compound; case; method; remark; result
Si dangling bond (backed by three C) with B in place of the Si near the interface of nitrided SiO2 on the polar faces of 4H-SiC; 0.7 Å into the 4H-SiC from interface 1, the Si face, (0001), of 4H-SiC against nitrided SiO2; HSE06 hybrid DFT; one site in one model; "net magnetic moment (spin only) in charge state -2 0.00 μ_B; shortest bond length of the B atom, to C, charge state -2 1.694 angstrom; intrinsic atomic orbital (IAO) partial charge of B in charge state -2 -0.25 e"
In_i point defect near the interface of a-HfO₂ on a-InGaZn₄O₇; 0.4 Å into the amorphous HfO2 from interface 1, bonded to 4 O at charge +3, bonded to 3 O at charge +1; HSE06 hybrid DFT; "one site in one model; its depth differs with its charge"; "net magnetic moment (spin only) in charge state +3 0.00 μ_B; shortest bond length of the In atom, to O, charge state +3 1.996 angstrom; intrinsic atomic orbital (IAO) partial charge of In in charge state +3 1.16 e"
O vacancy with added N near the amorphous HfO₂/amorphous SiO₂ interface; 5.5 Å into the amorphous HfO2 from interface 1; HSE06 hybrid DFT; "one site in one model; the defect moves or rebonds away from this site"; "net magnetic moment (spin only) in charge state +4 1 μ_B; shortest bond length of the N atom, to O, charge state +4 1.305 angstrom; intrinsic atomic orbital (IAO) partial charge of N in charge state +4 0.09 e; Hirshfeld spin moment of the N atom carrying the most spin, charge state +4 0.51 μ_B"
Ge on Si's site near the interface of pseudomorphic Si0.75Ge0.25 on Si(001); 3.4 Å into the Si from interface 1, at a site bonded to 4 Si; HSE06 hybrid DFT; one site in one model; "net magnetic moment (spin only) in charge state 0 0.00 μ_B; shortest bond length of the Ge atom, to Si, charge state 0 2.395 angstrom; intrinsic atomic orbital (IAO) partial charge of Ge in charge state 0 -0.09 e"
gallium substituting for aluminum near the interface of amorphous Al₂O₃ on amorphous InGa₃Zn₂O₈; 0.8 Å into the amorphous Al2O3 from interface 1, at a site bonded to 6 O; HSE06 hybrid DFT; one site in one model; "net magnetic moment (spin only) in charge state 0 0.00 μ_B; shortest bond length of the Ga atom, to O, charge state 0 1.903 angstrom; intrinsic atomic orbital (IAO) partial charge of Ga in charge state 0 1.15 e"
one Br atom on free-standing monolayer 1H-MoS₂ with two S vacancies, one in each face and as close as they can be; at the transition state for passing through; r2SCAN+rVV10; "bonds of the sheet break open; new bonds form within the sheet"; "total magnetization 1 μ_B; m_opp,max within the PAW sphere 0.12 μ_B; largest per-atom magnetic moment, absolute size within its PAW sphere 0.55 μ_B"
one S atom on free-standing monolayer 1H-WS2 with two S vacancies, one in each face and as close as they can be; at the transition state for passing through; RPBE-D3(0) on r2SCAN+rVV10 geometries; "bonds of the sheet break open; changing places with one of the sheet's atoms may be far easier"; total magnetization 2 μ_B
Al₂O₃/In₀.₅Ga₀.₅As(110) interface with a nearby oxygen vacancy; 5.5 Å into the amorphous Al2O3 from interface 2, the lower (110) face of In0.5Ga0.5As against Al2O3, at a site bonded to 3 Al; HSE06 hybrid DFT; one site in one model; "net magnetic moment (spin only) in charge state 0 0.00 μ_B; d(Al–Al), shortest across the vacancy in the 0 charge state 2.79 angstrom"
V_N + H near the Si₃N₄/Si(001) interface; 2.1 Å into the amorphous Si3N4 from interface 1; HSE06 hybrid DFT; "one site in one model; its rebonding leaves an atom further out short of a bond; the defect moves or rebonds away from this site; its depth differs with its charge"; "net magnetic moment (spin only) in charge state -2 0.00 μ_B; shortest bond length of the H atom, to Si, charge state -2 1.468 angstrom; intrinsic atomic orbital (IAO) partial charge of H in charge state -2 -0.12 e"
V_N carrying 2 extra H atoms near the Al₂O₃/GaN(0001) heterointerface; 0.9 Å into the GaN from interface 2, the N face, (000-1), of GaN against Al2O3; HSE06 hybrid DFT; one site in one model; net magnetic moment (spin only) in charge state -1 0.00 μ_B
interstitial C near the interface of Al2O3 on 4H-SiC(0001); 5.4 Å into the 4H-SiC from interface 2, the C face, (000-1), of 4H-SiC against Al2O3, bonded to 1 C + 2 Si at charge +2, bonded to 4 Si at charge -2; HSE06 hybrid DFT; "one site in one model; the defect moves or rebonds away from this site; its depth differs with its charge"; "net magnetic moment (spin only) in charge state -2 0.00 μ_B; shortest bond length of the C atom, to Si, charge state -2 1.812 angstrom; intrinsic atomic orbital (IAO) partial charge of C in charge state -2 -1.07 e"
O vacancy with added H near the amorphous La₂O₃/amorphous SiO₂ interface; 0.5 Å into the amorphous La2O3 from interface 1; HSE06 hybrid DFT; one site in one model; "net magnetic moment (spin only) in charge state 0 1 μ_B; shortest bond length of the H atom, to Si, charge state 0 1.631 angstrom; intrinsic atomic orbital (IAO) partial charge of H in charge state 0 -0.21 e; Hirshfeld spin moment of the Si atom carrying the most spin, charge state 0 0.33 μ_B"
N vacancy with added 2 H near the interface of pseudomorphic Al0.25Ga0.75N on GaN(0001); 1.6 Å into the GaN from interface 1, the Ga face, (0001), of GaN against Al0.25Ga0.75N; HSE06 hybrid DFT; one site in one model; "net magnetic moment (spin only) in charge state 0 1 μ_B; Hirshfeld spin moment of the Ga atom carrying the most spin, charge state 0 0.18 μ_B"
Ge dangling bond (backed by two Si and one Ge) with N in place of the Ge near the interface of SiO2 on relaxed Si0.25Ge0.75(001); 0.9 Å into the Si0.25Ge0.75 from interface 1; HSE06 hybrid DFT; one site in one model; "net magnetic moment (spin only) in charge state -2 0.00 μ_B; shortest bond length of the N atom, to Si, charge state -2 1.636 angstrom; intrinsic atomic orbital (IAO) partial charge of N in charge state -2 -1.15 e"
O vacancy with added H near the interface of amorphous SiO₂ on monolayer MoS₂; 1.8 Å into the amorphous SiO2 from interface 1; HSE06+D3(BJ); "one site in one model; the passivant doesn't stay bonded at the defect"; "net magnetic moment (spin only) in charge state +3 0.00 μ_B; shortest bond length of the H atom, to S, charge state +3 1.349 angstrom; intrinsic atomic orbital (IAO) partial charge of H in charge state +3 0.17 e"
one F atom on unsupported pristine single-layer graphene; where it lands; r2SCAN+rVV10; the spin state depends on the k-mesh; total magnetization 0.99 μ_B
an As dangling bond (backed by two Ga and one As) with O in place of the As near the interface of Al2O3 on As-terminated GaAs(001); 1.2 Å into the GaAs from interface 2, the lower As-terminated (001) face of GaAs against Al2O3; HSE06 hybrid DFT; one site in one model; "net magnetic moment (spin only) in charge state -2 0.00 μ_B; shortest bond length of the O atom, to Ga, charge state -2 1.815 angstrom; intrinsic atomic orbital (IAO) partial charge of O in charge state -2 -0.80 e"
near-interface O vacancy at the nitrided SiO₂/Si(001) interface; 5.4 Å into the amorphous SiO2 from interface 1, at a site bonded to 2 Si; HSE06 hybrid DFT; one site in one model; "net magnetic moment (spin only) in charge state 0 0.00 μ_B; d(Si–Si), shortest across the vacancy in the 0 charge state 2.39 angstrom"
an O vacancy near the interface of monoclinic ZrO2(001) on amorphous SiO2; 2.6 Å into the monoclinic ZrO2 from interface 2, at a site bonded to 4 Zr; HSE06 hybrid DFT; one site in one model; "net magnetic moment (spin only) in charge state 0 0.00 μ_B; d(Zr–Zr), shortest across the vacancy in the 0 charge state 3.36 angstrom"
As vacancy near the pseudomorphic In₀.₅Ga₀.₅P/GaAs(001) interface; 4.9 Å into the GaAs from interface 1, at a site bonded to 4 Ga; HSE06 hybrid DFT; "one site in one model; the defect moves or rebonds away from this site"; "net magnetic moment (spin only) in charge state -2 1 μ_B; d(Ga–Ga), shortest across the vacancy in the -2 charge state 2.47 angstrom; Hirshfeld spin moment of the Ga atom carrying the most spin, charge state -2 0.19 μ_B"
P on Ge's site with added H near the interface of GeO2 on Ge(001); 3.6 Å into the Ge from interface 1; HSE06 hybrid DFT; "one site in one model; the passivant doesn't stay bonded at the defect"; net magnetic moment (spin only) in charge state -2 0.00 μ_B
an N vacancy with added H near the interface of SiO2 on the polar faces of Al0.25Ga0.75N; 1.3 Å into the Al0.25Ga0.75N from interface 1, the metal face, (0001), of Al0.25Ga0.75N against SiO2; HSE06 hybrid DFT; "one site in one model; its depth differs with its charge"; "net magnetic moment (spin only) in charge state -1 1 μ_B; shortest bond length of the H atom, to Al, charge state -1 1.539 angstrom; intrinsic atomic orbital (IAO) partial charge of H in charge state -1 -0.14 e; Hirshfeld spin moment of the Ga atom carrying the most spin, charge state -1 0.43 μ_B"
N vacancy with added H near the Al₂O₃/Al₀.₂₅Ga₀.₇₅N(0001) interface; 1.5 Å into the Al0.25Ga0.75N from interface 1, the Ga face, (0001), of Al0.25Ga0.75N against Al2O3; HSE06 hybrid DFT; "one site in one model; its depth differs with its charge"; "net magnetic moment (spin only) in charge state -2 0.00 μ_B; shortest bond length of the H atom, to Ga, charge state -2 1.692 angstrom; intrinsic atomic orbital (IAO) partial charge of H in charge state -2 -0.22 e"
nitrogen substituting for oxygen near the interface of amorphous HfO₂ on amorphous InGa₃Zn₂O₈; 1.5 Å into the amorphous InGa3Zn2O8 from interface 1, at a site bonded to 2 Ga + 1 Hf; HSE06 hybrid DFT; one site in one model; "net magnetic moment (spin only) in charge state 0 1 μ_B; shortest bond length of the N atom, to Ga, charge state 0 1.889 angstrom; intrinsic atomic orbital (IAO) partial charge of N in charge state 0 -0.65 e; Hirshfeld spin moment of the N atom carrying the most spin, charge state 0 0.77 μ_B"
O vacancy with 2 N in place of 2 O beside it near the interface of orthorhombic Hf0.5Zr0.5O2(100) on amorphous Al2O3; 0.0 Å into the amorphous Al2O3 from interface 1; HSE06 hybrid DFT; "one site in one model; involves a charge at which two N have bonded as N2 or its anion"; net magnetic moment (spin only) in charge state +2 0.00 μ_B
Al on Si's site near the interface of Si4O5N2 on Si(001); 1.5 Å into the amorphous Si4O5N2 from interface 2, at a site bonded to 1 N + 3 O; HSE06 hybrid DFT; one site in one model; "net magnetic moment (spin only) in charge state -1 0.00 μ_B; shortest bond length of the Al atom, to O, charge state -1 1.704 angstrom; intrinsic atomic orbital (IAO) partial charge of Al in charge state -1 1.31 e"
Si-for-Se substitution in a freestanding 1T-phase SnSe₂ monolayer; -; HSE06 hybrid DFT; "the same atoms are lower as another defect; such sites, shapes and spins missed their lab check"; "net spin magnetic moment (q = 0) 0.0 μ_B; minimum Si–Se distance for defect charge 0 2.30 angstrom; Si Bader charge, charge state 0 0.61 e; net spin magnetic moment (q = -1) 1 μ_B; minimum Si–Sn distance for defect charge -1 2.61 angstrom; Si Bader charge, charge state -1 0.01 e"
one Cl atom on free-standing monolayer 1H-MoS2 with one S vacancy in the upper face; where it lands from below; HSE06-D3(BJ) on r2SCAN+rVV10 geometries; -; "total magnetization 1 μ_B; m_opp,max within the PAW sphere 0.29 μ_B; largest per-atom magnetic moment, absolute size within its PAW sphere 0.63 μ_B; theoretical band gap at Γ for a periodic sheet of 80 atoms 1.20 eV"
As on Si's site with added H near the interface of SiO2 on Si0.75Ge0.25(001) strained to Si; 3.5 Å into the Si0.75Ge0.25 from interface 1; HSE06 hybrid DFT; one site in one model; "net magnetic moment (spin only) in charge state +1 1 μ_B; Hirshfeld spin moment of the As atom carrying the most spin, charge state +1 0.40 μ_B"
hafnium substituting for aluminum near the interface of amorphous HfO₂ on amorphous Al₂O₃; 0.4 Å into the amorphous Al2O3 from interface 1, at a site bonded to 5 O; HSE06 hybrid DFT; one site in one model; "net magnetic moment (spin only) in charge state +1 0.00 μ_B; shortest bond length of the Hf atom, to O, charge state +1 2.004 angstrom; intrinsic atomic orbital (IAO) partial charge of Hf in charge state +1 1.55 e"
V_N–H complex near the Si₃N₄/polar GaN interface; 1.4 Å into the amorphous Si3N4 from interface 2, the N face, (000-1), of GaN against Si3N4; HSE06 hybrid DFT; "one site in one model; the passivant doesn't stay bonded at the defect"; "net magnetic moment (spin only) in charge state +1 1 μ_B; shortest bond length of the H atom, to N, charge state +1 1.044 angstrom; intrinsic atomic orbital (IAO) partial charge of H in charge state +1 0.33 e; Hirshfeld spin moment of the Si atom carrying the most spin, charge state +1 0.45 μ_B"
N vacancy with 2 H atoms added near the interface between Si₃N₄ and the polar faces of Al₀.₂₅Ga₀.₇₅N; 1.4 Å into the Al0.25Ga0.75N from interface 1, the metal face, (0001), of Al0.25Ga0.75N against Si3N4; HSE06 hybrid DFT; "one site in one model; the passivant doesn't stay bonded at the defect; its depth differs with its charge"; "net magnetic moment (spin only) in charge state +2 1 μ_B; Hirshfeld spin moment of the Ga atom carrying the most spin, charge state +2 0.26 μ_B"